When a F dopant on an O site in α-aluminium oxide (charge -1, C1 symmetry) is calculated with RPBE at r²SCAN's lattice, the shortest F–Al bond length at the defect is 1.763 Å.

We ran r²SCAN-D4/SMD//B3LYP-D4 on the aqueous cleavage of the Sn-O bond of Sn(OH)3-OZn(OH)(H2O)2 (a cluster model of an oxide of In, Ga, Zn or Sn, such as IGZO or ITO) by acid hydrolysis with H3O⁺ (3 further explicit waters, etchant at 1 mol/L, hydrolysis) (remark: this method missed its lab check; includes the metal's uptake of water; the metal may hold too few waters; forms with a further bridge, which can be much lower, were left out) and found that its G(reactant complex) − G(separated reactants) at 25 °C is -138.1 kJ mol⁻¹, its ΔG_TS (relative to separated reactants, Sn-O breaking, H transfer, T = 25 °C) is -95.6 kJ mol⁻¹ and its Gibbs free energy of the product complex relative to the separated reactants at 25 °C is -114.3 kJ mol⁻¹.